First-principles data

## Sb(0001) on LaScO3(001) (orthorhombic perovskite structure)
r²SCAN+rVV10 results
equilibrium interfacial distance d_0: 2.70 Å